formula  space group  functional  volume [Å³/atom]
Ba2Zn3  No. 12  optB88-vdW  30.4